DFT results

| Formula | Symmetry | Case | Theory | Result |
|---|---|---|---|---|
| B2 nickel monoaluminide(110) surface | Pm-3m | 8.2 Å slab | DFT-PBEsol | mean density of states in a window of roughly ±0.2 eV centred on EF 0.523 states/eV per atom |
| ordered SnS0.6Se1.4 | Cm | - | PBE+D3(BJ) | lattice parameter a 23.03 Å; b lattice parameter 3.793 Å; lattice parameter c 8.855 Å; volumetric mass density 5.560 g/cm^3; average nearest-neighbour interatomic distance 2.657 Å; lattice angle β of the conventional cell 106.4 degrees |